Q: What does r2SCAN+U give for SrAg2CuF6 in P21/c?
A: The ΔH_f is -2.25 eV/atom.